| Compound | Symmetry | Theory | Atomic volume [Å³ per atom] |
|---|---|---|---|
| tetragonal Bi4 O8 Te1 Y2 | #123 | r²SCAN+rVV10 | 19.1 |